DFT results

Formula	Space group	System	Functional	Remark	Substitution energy [eV]
TaB2	P-3m1	Y substituting for Ta, 1 in 18	PET-OMat-S (machine-learned potential)	-	-0.45
AgAlTe2	I-42d	P substituting for Al, 1 in 8	r2SCAN meta-GGA	-	2.95
LaTaN₂O	Pmc2₁	lutetium incorporated on the lanthanum sublattice (Lu_La) (8-fold site), 1 of 8 replaced	r2SCAN+D3(BJ)	-	0.48
pyrite-type SnO2	Pa-3	P substituting for Sn, 1 in 8	r2SCAN meta-GGA	-	2.53
Sc₂MnS₄	C2/m	iron incorporated on the manganese sublattice (Fe_Mn), 1 of 4 replaced	HSE06 hybrid DFT	-	0.80
stannite-type Cu₂ZnSnS₄	-	lead incorporated on the copper sublattice (Pb_Cu), 1 of 10 replaced	r2SCAN+rVV10	-	1.78
InSnI₃	Cmcm	sulfur incorporated on the iodine sublattice (S_I) (site 2 of 2), 1 of 18 replaced	DFT-LDA	doubtful: it includes the strain energy of another functional's geometry	1.20
HgZnSSe	Cm	chlorine incorporated on the sulfur sublattice (Cl_S) (next to 1 Hg and 3 Zn), 1 of 9 replaced	r2SCAN+SOC	doubtful: it includes the strain energy of another functional's geometry	0.55
Ag2CdGeS4	Pmn21	Bi substituting for Ge, 1 in 4	DFT-LDA	doubtful: it includes the strain energy of another functional's geometry	1.56
YPtAg2	I4/mmm	Cu substituting for Ag, 1 in 18	r2SCAN+SOC	doubtful: it includes the strain energy of another functional's geometry	0.29
Cs2PdH2	I4/mmm	Sr substituting for Cs, 1 in 10	DFT (PBEsol)	-	-0.47
wurtzstannite Cu₂ZnGeS₄	-	bromine incorporated on the sulfur sublattice (Br_S) (site 2 of 3), 1 of 16 replaced	PET-OMat-S (machine-learned potential)	-	0.87
LiCo₆Ge₆	P3̄1m	antimony incorporated on the germanium sublattice (Sb_Ge) (site 3 of 3), 1 of 18 replaced	DFT (PBEsol)	-	-0.01
NbCrPt₆	P4/mmm	vanadium incorporated on the chromium sublattice, 1 of 4 replaced	PET-OMat-S (machine-learned potential)	-	-0.53
Zr3Pt2AuAl3	P31m	Pd substituting for Pt, 1 in 6	DFT (PBEsol)	-	0.82
La₃CrAlS₇	P6₃	arsenic incorporated on the sulfur sublattice (As_S) (site 1 of 3), 1 of 14 replaced	r2SCAN meta-GGA	-	2.33
Ta₂Ti₆Si₅Ge₃	Pm	niobium incorporated on the tantalum sublattice (Nb_Ta) (next to 3 Ge, 5 Si, 2 Ta and 2 Ti), 1 of 4 replaced	rev-vdW-DF2	doubtful: it includes the strain energy of another functional's geometry	-0.23
Sc₃Pt₇Si₄	P1̄	zirconium incorporated on the scandium sublattice (Zr_Sc) (16-fold site), 1 of 6 replaced	r2SCAN meta-GGA	-	0.48
parkerite-type Rh₃Bi₂Se₂	-	chlorine incorporated on the selenium sublattice (Cl_Se), 1 of 8 replaced	r2SCAN+SOC	doubtful: it includes the strain energy of another functional's geometry	0.02
TiMoAl4	I-4m2	V substituting for Mo, 1 in 4	OFR2	doubtful: it includes the strain energy of another functional's geometry	-0.15
A15 Nb3Sn	Pm-3n	Ca substituting for Nb, 1 in 24	SevenNet-0 (machine-learned potential)	-	1.18
CoPdP	P4/nmm	manganese incorporated on the cobalt sublattice (Mn_Co), 1 of 8 replaced	HSE06 hybrid DFT	-	1.60
RuFeTe₄	P2/m	iodine incorporated on the tellurium sublattice (I_Te) (3-fold site), 1 of 16 replaced	DFT (PBEsol)	-	0.77
NiAs-type TiSe	-	copper incorporated on the titanium sublattice (Cu_Ti), 1 of 18 replaced	optB86b-vdW	doubtful: it includes the strain energy of another functional's geometry	2.20
orthorhombic MnAl₆	-	chromium incorporated on the manganese sublattice (Cr_Mn), 1 of 4 replaced	DFT (PBEsol)	-	0.74
AgCuCdGeSe₄	I4̄	thallium incorporated on the cadmium sublattice (Tl_Cd), 1 of 4 replaced	r2SCAN meta-GGA	-	1.08
Sr2CaInN	P4/mmm	Hf substituting for Sr, 1 in 12	HSE06 hybrid DFT	-	-1.60
TiRhCo₂	P4/mmm	iridium incorporated on the rhodium sublattice (Ir_Rh), 1 of 8 replaced	MACE-MPA-0 (machine-learned potential)	-	-0.19
ZrSbSe	C2/m	Mo substituting for Sb, 1 in 10	DFT (PBEsol)	-	3.04
chalcopyrite CdGeAs₂	-	indium incorporated on the germanium sublattice (In_Ge), 1 of 8 replaced	DFT (PBEsol)	-	0.30
Ni₂AgCuIn₈	P422	gold incorporated on the nickel sublattice (Au_Ni) (site 2 of 2), 1 of 4 replaced	r2SCAN meta-GGA	-	-0.14
Hf₄AlP	P4/mcc	titanium incorporated on the hafnium sublattice (Ti_Hf), 1 of 16 replaced	HSE06 hybrid DFT	-	0.27